Simulation summary

With GW (G0W0 from r2SCAN), we obtain for lithium thiogallate [I-42d] (constrained to the LiInS2 lattice) a calculated band gap of 4.24 eV. When unstrained LiGaS2 (Pna21) is measured, the band gap is 4.15 eV. With r2SCAN-L, we obtain for SrMgCu2Cd2 [P-3m1] a calculated band gap of 0.00 eV. Calculations on In2Au4PBi [I4/mmm] with HISS (remark: doubtful: it relaxed to a cell whose proportions differ from the given one's by over 8%) yield a calculated band gap of 0.00 eV. With DFT-HSE06, we obtain for AgCuF6 [R-3] (-1.2% biaxial strain in the (11-20) plane) (remark: doubtful: two programs disagree under PBEsol) a calculated band gap of 2.52 eV.